Calculations on one He atom captured by the N monovacancy in MoN in No. 62 (He coordinated by 4 Mo and 3 N) with r2SCAN yield a vibrational energy ħω of He in the fixed host (lowest of three modes) of 54 meV, a vibrational energy ħω of He in the fixed host (middle of three modes) of 71 meV and a vibrational energy ħω of He in the fixed host (highest of three modes) of 87 meV.
Calculations on migration of the He interstitial in TiAlN2 in No. 141 (at the highest saddle for diffusion along [001], He next to 2 Al and 2 Ti and 3 N) with r2SCAN yield a vibrational energy ħω of He in the fixed host (lower of two modes across the path) of 105 meV and a vibrational energy ħω of He in the fixed host (higher of two modes across the path) of 129 meV.